Computed values

Crystal; Case; Functional; Remark; Result
a single Re adatom on W(100); -; transition-state theory on PBEsol with r2SCAN+rVV10's prefactor; the same calculation in r2SCAN+rVV10 missed its lab check on barriers; "hop frequency per pathway in the second easiest direction at 25 °C 2.4e-32 s⁻¹; hop frequency per pathway in the second easiest direction at 100 °C 1.7e-23 s⁻¹; hop frequency per pathway in the second easiest direction at 250 °C 2.2e-13 s⁻¹; hop frequency per pathway in the second easiest direction at 400 °C 8.7e-08 s⁻¹"
O interstitial near the amorphous SiO2/amorphous InGaZnO4 interface; on the a-SiO2 side, 1.8 Å from interface 1, bonds to Si: 2 at charge +2, 2 at charge -2; HSE06; one site in one model; "M_tot (spin) for charge state 0 0.00 μ_B; shortest bond length of the O atom, to O, charge state 0 1.459 Å; intrinsic atomic orbital charge, O atom, q = 0 -0.47 e"
hexagonal GaN (P63mc) with Y substituting for 6.25% of the Ga atoms (2.7×10²¹ cm⁻³); neutral dopants in a periodic supercell, undoped r2SCAN lattice parameters, without SOC; HSE06 on r2SCAN geometries; not checked against measurements; "mean energy of the Y d level in the conduction band relative to the VBM 6.54 eV; offset from the valence band maximum to the low-energy edge of the yttrium d resonance in the conduction band 5.54 eV; upper edge of the yttrium d resonance in the conduction band with respect to the valence-band maximum 7.51 eV; Y d-level occupancy (level in the CB) 0.0 %; dopant (Y) contribution to the Y d level within the conduction band (CB) 38 %"
H_fcc/Ru(0001) at θ_H = 1; "Si atom (in a molecule with no bond to the surface; bonded to N and 3 C) of intact adsorbed SiMe3(NEt2), coverage 0.99 × 10¹⁴ cm⁻²"; RPBE ΔSCF on r2SCAN+rVV10 geometries; "not checked against measurements; at best metastable, as a reacted form is lower; the hole is probably overscreened in this small cell"; core-level Si 2p3/2 binding-energy shift (relative to Si bonded to N and 3 C in gaseous SiMe3(NEt2), after adding the adsorbate-free surface's work function) -0.67 eV
zinc-blende BP; Br_P, μi = μi(pure element) for every species; r2SCAN with HSE06 band edges; not checked against measurements; "midgap formation energy 5.37 eV; thermodynamically stable charge state at EF = E_VBM + Eg/2 1 e"
surface reaction CH3C(C)C(CH)CH3_ads → CH3C(C)C(C)CH3_ads + H_ads on RuAl(110), Al/Ru termination; -; RPBE//rev-vdW-DF2; not checked against measurements; ΔEr (each adsorbed species calculated separately) -0.37 eV
amorphous InZnO_x (In/Zn = 1/2); "O atom (neighbours Zn at 1.93 Å (which has 3 O), Zn at 2.01 Å (4 O), In at 2.18 Å (6 O), In at 2.20 Å (5 O); 2.59 Å from the defect) at an O vacancy (charge +2; the missing O was bonded to 3 In and 1 Zn; nearest metals In at 2.2 Å, Zn at 2.2 Å, In at 2.5 Å, In at 2.5 Å and Zn at 3.2 Å)"; LAK on r2SCAN geometries; "such values missed their lab check; a learned potential made the glass; includes a lasting rearrangement of the glass"; "C_Q(¹⁷O) 3.18 MHz; quadrupolar asymmetry parameter ηQ 0.46"
substitutional Ge–V_Ni pair diffusion along the Σ3 (111)[1-10] symmetric tilt grain boundary in CsCl-type NiAl; -; RPBE; not checked against measurements; segregation energy of the defect from the NiAl lattice interior (negative = trapped at the boundary) -1.26 eV
InP; Pt_In, lowest-energy structure taken separately for each charge; HSE06; the spin is unsure; "formation energy change ΔE_form of the defect in charge state 0 for a -1.5% hydrostatic change in cell volume -88 meV; formation energy change ΔE_form of the defect in charge state 0 for a +1.5% hydrostatic change in cell volume 84 meV; E_f(ε) − E_f(0) for charge state q = 0, biaxial strain ε = -2% in the (001) plane, most favorable orientation -112 meV; E_f(ε) − E_f(0) for charge state q = 0, biaxial strain ε = +2% in the (001) plane, most favorable orientation 103 meV; ΔE_form (-1% strain, uniaxial stress ∥ [110], q = 0, most stable orientation) -27 meV; ΔE_form (+1% strain, uniaxial stress ∥ [110], q = 0, most stable orientation) 26 meV"
gas-phase dissociative ionization e⁻ + ZrH(NHMe)3 → ZrH(NHMe)2 + NHMe⁺ (rearranged) + 2 e⁻; -; CCSD(T)//ωB97X-D3(BJ); not checked against measurements; 0 K thermochemical threshold energy 10.16 eV
gas-phase dissociation BMe2(Me-amd) → BMe2 + Me-amd; Me-amd: N,N'-dimethylacetamidinato; CCSD(T)//ωB97X-D3(BJ); not checked against measurements; BDE at 0 K 5.16 eV
reaction Mo((CH3)3CN)2(N(CH3)2)2* → Mo((CH3)3CN)2(N(CH3)2)* + N(CH3)2* on Si-terminated tetragonal MoSi2(112) precovered with 1.8 (CH3)3CN per nm²; periodic surface cell of 1.65 square nanometres; harmonic transition-state theory on optB88-vdW//rev-vdW-DF2; "the same calculation in rev-vdW-DF2 missed its lab check on clean surfaces' barriers; the surface itself rearranges; the barrier may be far too high, as the path may not begin at the reactant's lowest pose; the layer rearranges into a higher form than its reference, and a lower one may exist; may be too fast, as any rise to the separated fragments isn't counted"; "200 °C forward rate constant, log10(k/s⁻¹) 2.5; 300 °C forward rate constant, log10(k/s⁻¹) 4.4; 400 °C forward rate constant, log10(k/s⁻¹) 5.7"